* the reactant complex of the gas-phase ligand exchange NbH3F2 + AlH3 → NbH4F + AlH2F, singlet: r²SCAN-D4//ωB97X-D3(BJ) (remark: not checked against measurements) relative enthalpy at 298 K (vs. separated reactants) -122.0 kJ/mol
* reactant complex of the gas-phase abstraction Si(CH3)3(N(CH3)2) + O → Si(CH2)(CH3)2(N(CH3)2) + OH, spin multiplicity 3: PW6B95-D3(BJ)//ωB97X-D3(BJ) (remark: not checked against measurements) relative enthalpy at 298 K (vs. separated reactants) -40.6 kJ/mol
* product complex for the gas-phase silylation reaction Ti(CH3)Cl3 + SiH2Cl2 → Ti(SiHCl2)(CH3)Cl2 + HCl, spin singlet: PW6B95-D3(BJ)//ωB97X-D3(BJ) (remark: not checked against measurements) relative enthalpy at 298 K (vs. separated reactants) 145.8 kJ/mol
* post-reaction complex of the ligand exchange RhCl3 + SiH2Cl2 → RhHCl2 + SiHCl3 in the gas phase, spin singlet: PW6B95-D3(BJ)//ωB97X-D3(BJ) (remark: not checked against measurements; a ground state's spin is unsure) relative enthalpy at 298 K (vs. separated reactants) -196.7 kJ/mol
* post-reaction complex of the ligand exchange Al(C2H5)(CH3)2 + Zn(C2H5)2 → Al(C2H5)2(CH3) + Zn(C2H5)(CH3) in the gas phase, spin singlet: PW6B95-D3(BJ)//ωB97X-D3(BJ) (remark: not checked against measurements) relative enthalpy at 298 K (vs. separated reactants) -51.6 kJ/mol
* intermediate formed when Ti(CH3)Cl3 undergoes gas-phase ligand exchange with AlH(CH3)2 to yield TiHCl3 and Al(CH3)3, spin multiplicity 1, containing both the breaking and the forming bonds: ωB97M-V//ωB97X-D3(BJ) (remark: not checked against measurements) relative enthalpy at 298 K (vs. separated reactants) -41.8 kJ/mol
* gas-phase reactant complex of Ta(N(CH3)2)5 + H2O2 -> Ta(N(CH3)2)4(OOH) + HN(CH3)2 (protolysis), spin singlet: ωB97M-V//ωB97X-D3(BJ) (remark: not checked against measurements) relative enthalpy at 298 K (vs. separated reactants) -42.8 kJ/mol
* the reactant complex of the gas-phase protolysis WHCp2Cl + HCl → WCp2Cl2 + H2, singlet: ωB97M-V//ωB97X-D3(BJ) (remark: not checked against measurements) relative enthalpy at 298 K (vs. separated reactants) -33.7 kJ/mol
* pre-reaction complex of the gas-phase protolysis Ta(OH)2I3 + H2O → Ta(OH)3I2 + HI, spin singlet: PW6B95-D3(BJ)//ωB97X-D3(BJ) (remark: not checked against measurements) relative enthalpy at 298 K (vs. separated reactants) -60.8 kJ/mol
* the product complex of the gas-phase protolysis MoHCp(CO)3 + HCl → MoHCl(CO)3 + CpH, singlet: ωB97M-V//ωB97X-D3(BJ) (remark: not checked against measurements) relative enthalpy at 298 K (vs. separated reactants) 55.0 kJ/mol
* reactant complex of the gas-phase ligand exchange Rh(hfac)(CO)2 + AlCl3 → RhCl(CO)2 + Al(hfac)Cl2, singlet; hfac: hexafluoroacetylacetonate: ωB97M-V//ωB97X-D3(BJ) (remark: not checked against measurements) relative enthalpy at 298 K (vs. separated reactants) -84.9 kJ/mol
* reactant complex of the gas-phase abstraction Pt(MeCp)(CH3)3 + CF3 → Pt(MeCp)(CH2)(CH3)2 + CHF3, 2S+1 = 2: PBE0-D3(BJ)//ωB97X-D3(BJ) (remark: not checked against measurements) relative enthalpy at 298 K (vs. separated reactants) -3.5 kJ/mol
* reactant complex of the gas-phase abstraction SiH(N(CH3)2)3 + Br → SiH(N(CH2)(CH3))(N(CH3)2)2 + HBr, 2S+1 = 2: PBE0-D3(BJ)//ωB97X-D3(BJ) (remark: not checked against measurements) relative enthalpy at 298 K (vs. separated reactants) -66.3 kJ/mol
* reactant complex of the gas-phase oxygen transfer NbCp(CO)3 + N2O → NbOCp(CO)3 + N2, spin singlet: PBE0-D3(BJ)//ωB97X-D3(BJ) (remark: not checked against measurements) relative enthalpy at 298 K (vs. separated reactants) -27.9 kJ/mol
* the reactant complex of the gas-phase abstraction Rh(MeCp)(chd) + Br → Rh(cyclo[C(CH2)CHCHCHCH])(chd) + HBr, doublet; chd: 1,3-cyclohexadiene: r²SCAN-D4//ωB97X-D3(BJ) (remark: not checked against measurements) relative enthalpy at 298 K (vs. separated reactants) -119.2 kJ/mol
* the reactant complex of the gas-phase abstraction Si(CH3)3(N(CH3)2) + Br → Si(CH3)3(N(CH2)(CH3)) + HBr, doublet: ωB97M-V//ωB97X-D3(BJ) (remark: not checked against measurements) relative enthalpy at 298 K (vs. separated reactants) -61.8 kJ/mol
* gas-phase reactant complex of Hf(N(CH3)2)4 + CH3OH -> Hf(N(CH3)2)3(CH3O) + HN(CH3)2 (protolysis), spin singlet: PBE0-D3(BJ)//ωB97X-D3(BJ) (remark: not checked against measurements) relative enthalpy at 298 K (vs. separated reactants) -39.4 kJ/mol
* reactant-side complex (gas-phase ligand exchange, MoO2Br2 + In(CH3)3 → MoO2(CH3)Br + In(CH3)2Br), spin singlet: PBE0-D3(BJ)//ωB97X-D3(BJ) (remark: not checked against measurements) relative enthalpy at 298 K (vs. separated reactants) -25.3 kJ/mol
* an intermediate of the gas-phase ligand exchange SnH2Cl2 + AlH3 → SnH3Cl + AlH2Cl, singlet, with both the old and the new bonds: ωB97M-V//ωB97X-D3(BJ) (remark: not checked against measurements) relative enthalpy at 298 K (vs. separated reactants) -57.0 kJ/mol
* the reactant complex of the gas-phase reaction MoH2Cp2 + SiH(OSiH3)3 → MoH(Si(OSiH3)3)Cp2 + H2, singlet; second reactant: a molecular model of a hydride; surface modeled: silica: PBE0-D3(BJ)//ωB97X-D3(BJ) (remark: not checked against measurements) relative enthalpy at 298 K (vs. separated reactants) -30.4 kJ/mol
* pre-reaction adduct of ZnCl2 and (CH3)2NNH2 on the gas-phase protolysis path yielding Zn(CH3N(CH3)NH)Cl + HCl, spin singlet: PW6B95-D3(BJ)//ωB97X-D3(BJ) (remark: not checked against measurements) relative enthalpy at 298 K (vs. separated reactants) -101.8 kJ/mol
* pre-reactive complex in the gas-phase reaction of ReCl5 with (CH3)3CNH2 forming Re((CH3)3CNH)Cl4 and HCl, spin multiplicity 3: ωB97M-V//ωB97X-D3(BJ) (ωB97X-V for some structures) (remark: not checked against measurements; strong spin-orbit coupling is left out) relative enthalpy at 298 K (vs. separated reactants) -131.1 kJ/mol
* reactant complex of the gas-phase protolysis Ir(Me-amd)(CO)2 + HI → IrI(CO)2 + HMe-amd, singlet; HMe-amd: N,N'-dimethylacetamidine, Me-amd: N,N'-dimethylacetamidinate: r²SCAN-D4//ωB97X-D3(BJ) (remark: not checked against measurements) relative enthalpy at 298 K (vs. separated reactants) -61.3 kJ/mol
* post-reaction complex of the ligand exchange Hf(C2H5)Cl3 + Zn(C2H5)2 → Hf(C2H5)2Cl2 + Zn(C2H5)Cl in the gas phase, spin singlet: PW6B95-D3(BJ)//ωB97X-D3(BJ) (remark: not checked against measurements) relative enthalpy at 298 K (vs. separated reactants) -38.5 kJ/mol